DFT results

MoBr₃⁻ formation by electron attachment to gas-phase MoBr₄ with loss of a neutral bromine atom | B2GP-PLYP-D3(BJ)//ωB97X-D3(BJ) (remark: not checked against measurements) | thermochemical threshold energy at 0 K 0.48 eV
wurtzite GaN with Yb on 16.7% of the cation sites, stress-free, one quasi-random Ga40Yb8N48 cell | r2SCAN (remark: not checked against measurements) | lattice constant a 3.278 Å | lattice constant c 5.245 Å
alpha-Ta₃Ge, r²SCAN geometry | LAK + Boltzmann transport with a constant mean free path (remark: the same calculation in r2SCAN missed its lab check) | ordinary weak-field Hall coefficient at 295 K (negative if electron-like) (field along a) 15.0 ×10⁻¹⁰ m³/C | ordinary weak-field Hall coefficient at 295 K (negative if electron-like) (field along c) -3.68 ×10⁻¹⁰ m³/C | ordinary weak-field Hall coefficient at 295 K (negative if electron-like) (averaged over directions) 8.79 ×10⁻¹⁰ m³/C
RuO(C₂H₅)F₃ on the (0001) surface of ruthenium | rev-vdW-DF2 | net Bader charge on the adsorbate -1.57 e | work function change on adsorption (one adsorbate per 1.02 nm²) 0.55 eV | highest harmonic wavenumber of the adsorbate 3007 cm-1
gas-phase dissociation CHF2OCH3⁺ → CHF2O⁺ (rearranged) + CH3, parent molecule: difluoromethyl methyl ether | ωB97M-V//ωB97X-D3(BJ) (remark: not checked against measurements) | dissociation energy at 0 K 0.24 eV
reaction SiCl3N(CH3)2* → N(CH3)2* + SiCl3* on Si/Ti-terminated C54-TiSi2(131) (axes a < b < c) | harmonic transition-state theory on RPBE//rev-vdW-DF2 (remark: only an estimate, as no saddle converged; further bonds break past the saddle; the reactant is unbound in this method, so this means little) | log10 of the forward rate constant in s⁻¹ (200 °C) 4.7 | log10 of the forward rate constant in s⁻¹ (300 °C) 6.2 | log10 of the forward rate constant in s⁻¹ (400 °C) 7.3
tmeda adsorbed on Ni/Si-terminated NiSi(111), tmeda: tetramethylethylenediamine | rev-vdW-DF2 (remark: this method missed its lab check on binding energies) | harmonic free energy of adsorption at 10 Pa (200 °C) -0.16 eV | harmonic free energy of adsorption at 10 Pa (300 °C) 0.15 eV | harmonic free energy of adsorption at 10 Pa (400 °C) 0.45 eV
Cu(111) (clean surface), Cl atom (in Cl2Mo; bonded to Mo, and to Cu of the surface; one of 2 alike) of the adsorbed product of the step MoCl3* → MoCl2* + Cl* (earlier: MoCl5 dissociates at its bond to Cl, then the fragment gives Cl to the face), θ = 1.14 nm⁻² | RPBE ΔSCF on r2SCAN+rVV10 geometries (remark: its lab check passed, but had no case like this; the product may have lower forms) | core-level Cl 2p3/2 binding energy (from the Fermi level, calibrated to one measured line) 198.37 eV
splitting of chemisorbed TaHBr₄ into adsorbed TaBr₄ and a hydrogen adatom on Al-terminated Al₃Ta(110) | harmonic transition-state theory on RPBE//rev-vdW-DF2 | log10 of the forward rate constant in s⁻¹ (200 °C) 6.6 | log10 of the forward rate constant in s⁻¹ (300 °C) 7.7 | log10 of the forward rate constant in s⁻¹ (400 °C) 8.4 | log10 of the backward rate constant in s⁻¹ (300 °C, per site at unit coverages) 7.9
Ir(111) slab with a p(2×2) array of O adatoms in threefold fcc positions (¼ monolayer), C atom (bonded to 3 C and Pt) of intact adsorbed Pt(MeCp)Me3, θ = 0.98 nm⁻² | r2SCAN+rVV10 | shortest bond length C-C 1.40 Å | longest bond length C-C 1.48 Å | bond length C-Pt 2.37 Å | height above the adsorbate-free surface's top heavy atom 2.4 Å
Si(100)-(2×1) with the dangling bond of every dimer atom saturated by one Cl, S atom (in O2S; bonded to 2 O, and to Si of the surface) of reacted SO2 (inserted into a surface Si-Si bond), θ = 0.85 nm⁻² | r2SCAN on r2SCAN+rVV10 geometries (remark: other products may be lower; less sure, as electrons probably drifted into a level that the hole pulls down) | Bader charge of S (with the core hole, counting its charge) 1.00 e | adsorbate's gain of Bader electrons with the core hole (which overstates the charge transfer) 0.53
gaseous ZnCpMe, name: (cyclopentadienyl)(methyl)zinc | ωB97X-D3(BJ) | Hirshfeld charge on the Zn atom 0.44 e | Hirshfeld charge on the cyclopentadienyl ligand -0.22 e | Hirshfeld charge on the methyl ligand -0.22 e
Si-H bond oxidation by H₂O₂ in water (SiGe cluster model Si(GeH₃)(SiH₃)₂-H), 3 additional explicit water molecules, 1 M etchant, single-step oxidation | ωB97M-V/SMD//B3LYP-D4 (remark: this method missed its lab check; B3LYP-D4 and ωB97M-V disagree, so the saddle may be misplaced; probably too high, as this functional overestimates saddles with a long O-O bond) | Gibbs energy barrier at 25 °C (largest rise from the reactants or any minimum reached first) 181.1 kJ/mol | log10 of the Eyring rate per bond in s⁻¹ (25 °C, 1 mol/L of etchant) -18.9 | log10 of the second-order Eyring rate constant per bond in L mol⁻¹ s⁻¹ (25 °C, dilute limit) -18.9
atomic Cl adsorbed on Si-terminated ZrSi2(021) (axes c < a < b) | RPBE//rev-vdW-DF2 (remark: the same calculation in rev-vdW-DF2 missed its lab check) | adsorption energy (negative if bound) -3.43 eV | formation energy (against HCl(g) and H2(g)) -1.23 eV
amorphous InGaZnO4 of low density (5.24 g/cm³), 10 O atoms (those within 4 Å of the defect) at an O vacancy holding one H (charge -1; as H on metal; the missing O was bonded to 1 In, 1 Ga and 1 Zn; nearest metals Zn at 1.6 Å, Ga at 2.1 Å, In at 2.7 Å, In at 3.6 Å and In at 3.7 Å) | r2SCAN (remark: not checked against measurements; a learned potential made the glass; metals trap two of the electrons, and in HSE06 such forms are almost never as stable as charge +1; includes a lasting rearrangement of the glass; without the cell's charged background, about 0.2 eV higher per unit of positive charge) | mean initial-state O 1s binding-energy shift (relative to the same atoms without the defect) 0.06 eV
bare W(110) slab, reaction Hf(NMe2)4 → Hf(NMe2)3* + NMe2* (Hf(NMe2)4 = tetrakis(dimethylamido)hafnium) at a full inhibitor layer of iodoethane (bound by EtI → C2H4* + I* + ½ H2; 2.7 per nm²), supercell area of 1.48 nm² | rev-vdW-DF2//r2SCAN+rVV10 (remark: not checked against measurements; the inhibitors move aside, over an unknown barrier) | reaction energy (from the separated reactants to the adsorbed products) -0.39 eV
oxygen vacancy (V_O) close to the interface between amorphous ZrO₂ and amorphous Al₂O₃, interface 2, depth 0.5 Å into a-Al₂O₃, CN(Al) = 2, CN(Zr) = 1 | TASK (remark: one site in one model; shallow levels aren't counted; a nearby site is lower; a lower state of another sort isn't counted; a lower structure may be missing) | stable charge with the Fermi level at the VBM of amorphous ZrO2 2 e | stable charge with the Fermi level at the CBM of amorphous ZrO2 0.00 e
Ru/o-Hf₀.₅Zr₀.₅O₂/Ru stack in short circuit ((111)-oriented Pca2_1 film, (0001)-oriented metal), 6 cation planes thick, ordered alloy, hcp Ru strained to fit the film, abrupt single-domain model, polarization counted from cubic fluorite, with 1/2 O added and 1/2 H added for each outermost cation at its top interface, polarized away from the top interface, at the interface that the polarization points toward | r2SCAN+rVV10 (remark: not checked against measurements) | areal density of contacts from the film's Hf to the electrode's Ru 13.3 per nm² | shortest length of contacts from the film's Hf to the electrode's Ru 3.01 Å | mean length of contacts from the film's Hf to the electrode's Ru 3.31 Å
Si-site Cl at the commensurate B20 CoSi(001)/TiN(111) heterointerface, Ti-terminated on the TiN side, A = 1.15 nm² per solute, coincidence lattice of 6:15 surface meshes, azimuthal rotation 0°, TiN strained by 1.5% and -2.4% | RPBE (remark: not checked against measurements; an idealized interface, with no sites tried inside the TiN; the interface was relaxed in a higher electronic state) | segregation energy from a substitutional site in bulk CoSi (negative if bound) (most stable site) -2.30 eV
tungsten-doped R3m InGaZnO₄ with a dopant concentration of 3.1×10²¹ cm⁻³ (25% of the gallium sites), host crystal with unmixed Ga and Zn layers at its undoped r2SCAN lattice constants, regularly spaced neutral dopants on sites with mirror symmetry only, without spin-orbit effects | LAK on r2SCAN geometries (remark: not checked against measurements; another form is close in energy, and other methods may prefer it; its carriers are neither clearly free nor bound; the conduction band edge is ill-defined) | shift on doping of the lowest level into which the conduction band edge splits (majority spin) -0.341 eV | spectral weight of the lowest level into which the conduction band edge splits (majority spin) 69 % | shift on doping of the second-lowest level into which the conduction band edge splits (majority spin) 0.838 eV | spectral weight of the second-lowest level into which the conduction band edge splits (majority spin) 14 % | shift on doping of the third-lowest level into which the conduction band edge splits (majority spin) 1.175 eV | spectral weight of the third-lowest level into which the conduction band edge splits (majority spin) 11 %
gaseous GaMe(OH)2 | PBE0-D3(BJ) | dipole moment 2.36 D | HOMO energy -8.51 eV | theoretical HOMO-LUMO gap 7.74 eV | zero-point energy 166.2 kJ/mol | standard entropy at 298 K 341 J/(mol K) | harmonic wavenumber of the strongest infrared band 335 cm-1
unsaturated bond on a Si atom bonded to three other Si atoms, close to the interface of Si₂N₂O on Si(001), 1.0 Å into the Si from interface 2, total charge 0, reaction: Si• + HF → Si-F + H | RPBE (remark: one path at one site in one model; the released atom ends up bonded, not free; not checked against measurements) | energy of the initial state relative to the neutral dangling bond alone and HF in the gas 0.89 eV | energy of the final state relative to the neutral dangling bond alone and HF in the gas 0.48 eV | reaction energy from separated reactants to separated products 0.96 eV
gas-phase reaction PtBr3 → PtBr2 + Br | PBE0-D3(BJ) | Pt-Br distance to the leaving ligand in the reactant 2.322 Å | total Wiberg-Mayer bond order to the leaving ligand 0.75 | relaxed force constant of the bond that breaks 244 N/m | Bader charge on the leaving ligand in the reactant -0.21 e | electronic dissociation energy to unrelaxed fragments 272 kJ/mol
neutral Al atom interacting with a neutral Mn atom in vacuum, lowest-energy electronic solution found, interaction potential in units of the bare nucleus–nucleus Coulomb energy | scalar-relativistic r2SCAN (remark: not checked against measurements) | screening function (0.45 Å apart) 0.0874 | screening function (0.5 Å apart) 0.0716 | screening function (0.6 Å apart) 0.0503 | screening function (0.7 Å apart) 0.0370 | screening function (0.8 Å apart) 0.0271 | screening function (0.9 Å apart) 0.0190